Simulation summary

SrZnSi2O6 in C2/c was studied in SevenNet-0 (machine-learned potential), where its shear modulus (Hill average) equals 50.80 GPa, its Young's modulus (Hill average) equals 129.8 GPa, its Poisson's ratio (Hill average) equals 0.278, its longitudinal speed of sound in a polycrystal equals 6.285 km/s, its transverse speed of sound in a polycrystal equals 3.487 km/s and its elastic Debye temperature equals 503.3 K. Within PET-MAD-S 1.6 (machine-learned potential), TaTiAl6 in C2/m is found to have a shear modulus (Hill average) of 96.30 GPa and a Young's modulus (Hill average) of 224.2 GPa. Within PET-MAD-S 1.6 (machine-learned potential), HfTiNb2N4 in Pmm2 is found to have a shear modulus (Hill average) of 185.0 GPa, a Young's modulus (Hill average) of 439.8 GPa, a Poisson's ratio (Hill average) of 0.189, a longitudinal speed of sound in a polycrystal of 7.248 km/s, a transverse speed of sound in a polycrystal of 4.490 km/s and an elastic Debye temperature of 671.2 K. Within EAM (force field), AuCu6 in R-3m is found to have a shear modulus (Hill average) of 25.37 GPa, a Young's modulus (Hill average) of 71.25 GPa, an elastic constant C11 of 157.9 GPa, an elastic constant C12 of 100.1 GPa, an elastic constant C13 of 95.15 GPa and an elastic constant C33 of 236.0 GPa.